First-principles data

monoclinic hafnium oxide, strontium-for-hafnium substitution, charge -1, spin 1/2, about C1 symmetry, nucleus: Hf with 7 O at 1.97 to 2.30 Å, 2.09 Å from the atom with the most spin | DD-PBE0 on HSE06 geometries (remark: this charge is never the stable one) | site spin magnetisation (Voronoi-cell integration): -0.012 electrons